Simulation summary

crystal	space group	theory	average volume per atom [A^3/atom]
Cd(OH)Br	P21/c	r2SCAN+rVV10	17.7